Simulation summary

the short-circuited W(110)/Pca2_1-Hf0.5Zr0.5O2(001)/W(110) heterostructure (8 cation planes thick, ordered alloy, bcc W strained to fit the film, abrupt single-domain model, polarization counted from cubic fluorite, with V in place of all the outermost cations and 1/2 O added for each outermost cation at its top interface, polarized toward the top interface, planes counted from the interface that the polarization points away from) was studied in r2SCAN+rVV10 (remark: not checked against measurements), where its out-of-plane polar cation–anion displacement δz in cation plane 8 equals 0.33 Å.